DFT results

Calculations on the band of the O-C stretch of CH3 bonded to O (the 2nd highest in wavenumber of 3 such; one mode per cell) at the reacting site after the step O-H* + Hf(OMe)4 → O-Hf(OMe)3* + MeOH on Q³ α-cristobalite SiO₂(101) surface (4.9 SiOH nm⁻²) (1.6 nm² supercell) with r2SCAN+rVV10 (remark: not checked against measurements; the product may have lower forms) yield an infrared intensity I_⊥ (per cell, field perpendicular to the surface plane) of 59 km/mol.
With r2SCAN+rVV10, we obtain for the band of the scissor of SiH2 bonded to C and Si (one mode per cell) at the reacting site after the step SiH3CH3(g) → SiH2CH3* + H* (at the two atoms of one dimer (bare Si and bare Si)) on bare Si(001) slab with the (2×1) reconstruction (2.4 nm² supercell) (remark: not checked against measurements; this method's intensities are noisy on Si and Ge, and weak ones by twofold or more; the product may have lower forms) an infrared intensity I_⊥ (per cell, field perpendicular to the surface plane) of 0.2 km/mol.